Simulation summary

PBE0-D3(BJ) on r²SCAN+rVV10 geometries predicts that the reaction Zr-O + HBr → Zr-Br + H-O of one molecule with one Zr-O bond in amorphous ZrO2 (at one 1.96 Å bond picked for a low transition state, with the attacked Zr bonded to 6 O, and the leaving O to 2 Zr at an angle of 146° to the bond) (remark: barely checked against measurements; a learned potential made the glass; other bonds change too; probably about 0.2 eV too low, to judge by coupled cluster on molecules; the search is unsure in glasses with a metal) has a transition-state energy (relative to the free gas and the empty glass) of 1.12 eV.
PBEsol on HSE06 geometries gives the $\mathrm{N_{P}}$–$\mathrm{V_{P}}$ center in GaP (charge 0, spin 1/2, about C1 symmetry, nucleus: Ga with 1 N at 2.06 Å and 2 P at 2.44 to 2.45 Å, with the most spin) (remark: this charge is never the stable one) a net spin on the atom (in its Voronoi cell) of 0.344 electrons.
r²SCAN predicts that the 24 Zn atoms in amorphous Ga-Zn oxide (Ga:Zn = 2:1) (defect-free, quenched sample 4) (remark: such values missed their lab check; a learned potential made the glass) has a mean size of the quadrupole coupling C_Q of ⁶⁷Zn (over all) of 19.7 MHz and a mean size of the quadrupole coupling C_Q of ⁶⁷Zn (over the 23 bonded to 4 O) of 18.6 MHz.
transition-state theory on r²SCAN+rVV10 predicts that a single Pb adatom on Si(100)-(2×1):Cl (1 Cl per Si dimer atom) (remark: this method missed its lab check on barriers; the adatom is metastable, as it's lower once it enters or rearranges the surface; may depend on the cell and k-mesh) has a rate per path of hopping in the easiest direction (25 °C) of 0.0019 s⁻¹, a rate per path of hopping in the easiest direction (100 °C) of 1.7 s⁻¹, a rate per path of hopping in the easiest direction (250 °C) of 4100 s⁻¹ and a rate per path of hopping in the easiest direction (400 °C) of 300000 s⁻¹.
ωB97M-V/SMD//B3LYP-D4 predicts that the aqueous reaction SiF$_{2}$NH(SiH$_{2}$NH) (ring cluster model of silicon nitride) + H$_{3}$PO$_{4}$ with Si–N cleavage at SiF$_{2}$-NH (microsolvated by 3 extra waters, 1 mol/L etchant, associative route) (remark: this method missed its lab check) has an electronic energy of the reactant complex relative to the separated reactants of -29.0 kJ/mol, an electronic energy of the first intermediate relative to the separated reactants (adduct) of -34.6 kJ/mol, an electronic energy of the second transition state relative to the separated reactants (2 H transfers) of -25.4 kJ/mol, an electronic energy of the second intermediate relative to the separated reactants (adduct) of -131.5 kJ/mol, an electronic energy of the third transition state relative to the separated reactants (H transfer) of -100.7 kJ/mol and an electronic energy of the third intermediate relative to the separated reactants (adduct) of -110.3 kJ/mol.
harmonic transition-state theory on r²SCAN+rVV10//rev-vdW-DF2 gives MoOCl$_{3}$* → MoOCl$_{2}$* + Cl* on Mo(110) already carrying 10.7 × 10¹⁴ O adatoms/cm² (lateral cell area: 1.12 nm²) (remark: the same calculation in rev-vdW-DF2 missed its lab check on clean surfaces' barriers; the layer rearranges into a higher form than its reference, and a lower one may exist; an adsorbed state may be short-lived; it may split as it lands; a ligand has nearly left the adsorbed molecule; the layer has a lower arrangement that the search missed; may be too fast, as any rise to the separated fragments isn't counted) a log10 of the forward rate constant in s⁻¹ (200 °C) of 7.7, a log10 of the forward rate constant in s⁻¹ (300 °C) of 8.6 and a log10 of the forward rate constant in s⁻¹ (400 °C) of 9.3.
r²SCAN predicts that an O atom (bonded to 3 Ga; 2.94 Å from the defect) at an O vacancy (charge +2; the missing O was bonded to 3 Ga; nearest metals Ga at 2.1 Å, Ga at 2.6 Å, Ga at 2.7 Å, Ga at 2.9 Å and Ga at 3.8 Å) in amorphous Ga-Zn oxide (Ga:Zn = 5:1) (remark: not checked against measurements; a learned potential made the glass; includes a lasting rearrangement of the glass; without the cell's charged background, about 0.2 eV higher per unit of positive charge; with the core hole its sign may differ) has an initial-state O 1s binding-energy shift (relative to its element's mean in the defect-free film) of 1.28 eV and an initial-state O 1s binding-energy shift (relative to the same atom without the defect) of 0.05 eV.
r²SCAN predicts that interstitial H near the interface of SiO2 on relaxed Si0.25Ge0.75(001) (depth 1.8 Å in Si$_{0.25}$Ge$_{0.75}$ from interface 2, 1 Ge + 1 Si neighbours for q = +1, 1 Si for q = -1) (remark: one site in one model; shallow levels aren't counted) has a stable charge across the gap of Si0.25Ge0.75 of -1 e.
HSE06 on r²SCAN+rVV10 geometries predicts that polar orthorhombic (Pca21) HfO2 with Sr on 3.12% of the cation sites and W on 3.12% of the cation sites (stress-free, one quasi-random Hf30SrWO64 cell, uniform polarization reversal with oxygen crossing the cation planes, through Pbcm) has a calculated band gap (at the transition state) of 3.79 eV.
LAK on r²SCAN geometries gives Ti-substituted In$_{2}$O$_{3}$ (Ia-3, 1.56% of In atoms replaced, dopant density 4.8×10²⁰ cm⁻³) (uncharged dopants in a regular array, each next to 6 oxygen atoms, r2SCAN lattice as before doping, point symmetry 2 at the dopant, SOC ignored) (remark: the same calculation in HSE06 missed its lab check; another form is close in energy, and other methods may prefer it) a rise of the absorption edge (undoped host with as many electrons in rigid bands) of 0.821 eV, an optical effective mass (undoped host with as many electrons in rigid bands) of 0.335 m_e and a unscreened plasma energy (undoped host with as many electrons in rigid bands) of 1.40 eV.
transition-state theory on RPBE//r²SCAN+rVV10 predicts that the etch step *Ga + *NH2 + HF(g) + H2O(g) → *Ga-F + H2O(g) + NH3(g) (HF turning NH2 into NH3, with H2O as the proton's relay) on GaN(0001) with a mixed termination of 75% Ga–NH$_{2}$ and 25% Ga–NH$_{3}$ (A = 1.05 nm² per surface cell) (remark: not checked against measurements; the polar slab has an unscreened field) has a log10 of the rate constant of crossing the barrier in s⁻¹ (from an intermediate, 25 °C) of -16.9, a log10 of the rate constant of crossing the barrier in s⁻¹ (from an intermediate, 250 °C) of -3.8 and a log10 of the rate constant of crossing the barrier in s⁻¹ (from an intermediate, 600 °C) of 3.1.
r²SCAN predicts that the $\mathrm{Al_{Si}}$–$\mathrm{B_{Si}}$ center in β-Si$_{3}$N$_{4}$ (lowest formation energy configuration for each q) (remark: not checked against measurements) has a lowest principal value of the elastic dipole (positive if it expands the crystal) (charge 0) of -17.6 eV, a middle principal value of the elastic dipole (positive if it expands the crystal) (charge 0) of 1.1 eV and a highest principal value of the elastic dipole (positive if it expands the crystal) (charge 0) of 13.9 eV.
HSE predicts that the $\mathrm{Hf_{Al}}$–$\mathrm{Zn_{Al}}$ center in AlN (charge -1, spin 1/2, about Cs symmetry, nucleus: Al with 4 N at 1.89 to 1.93 Å, 2.99 Å from the atom with the most spin, mean of 2 alike) (remark: the isotropic part lacks core polarization) has an isotropic ²⁷Al hyperfine coupling a of 10.3 MHz and an axial ²⁷Al hyperfine coupling b (A∥ = a + 2b) of 7.80 MHz.
harmonic transition-state theory on rev-vdW-DF2 gives CH$_{3}$CH(CH$_{3}$)OH* dissociation into CH$_{3}$CH(CH$_{3}$)O* + H* on the Ir(111) surface at an acac coverage of 3.1 nm⁻² (1.61 nm² cell, acac: acetylacetonate) (remark: this method missed its lab check on clean surfaces' barriers; the layer has a lower arrangement that the search missed; the search may have missed a lower arrangement of the layer; may be too fast, as any rise to the separated fragments isn't counted) a log10 of the forward rate constant in s⁻¹ (200 °C) of 4.4, a log10 of the forward rate constant in s⁻¹ (300 °C) of 5.8, a log10 of the forward rate constant in s⁻¹ (400 °C) of 6.8 and a log10 of the reaction probability per collision from the gas (300 °C, if the layer doesn't block it) of -8.1.
HISS gives the point defect $\mathrm{N_{O}}$ in cubic Sc$_{2}$O$_{3}$ [Ia-3] (net spin moment: 1 μB for charge +4, 2 μB for charge +3, metastable defect configuration for charge +4) (remark: may be a broken-symmetry spin state; one charge is never the lowest (negative U); an unsure charge correction; such values missed their lab check) a relaxation energy (charge +4, from the geometry of charge +3) of 1.14 eV, a Huang Rhys factor (charge +4, from the geometry of charge +3) of 23, an effective phonon energy (charge +4, along the +4/+3 configuration coordinate) of 42 meV, a relaxation energy (charge +3, from the geometry of charge +4) of 1.62 eV, a Huang Rhys factor (charge +3, from the geometry of charge +4) of 30 and an effective phonon energy (charge +3, along the +4/+3 configuration coordinate) of 50 meV.
r²SCAN-D4//ωB97X-D3(BJ) predicts that the reactant complex of the gas-phase protolysis MoH2(EtCp)2 + HI → MoH(EtCp)2I + H2 (singlet state) (remark: not checked against measurements) has an enthalpy at 298 K relative to the separated reactants of -38.4 kJ/mol.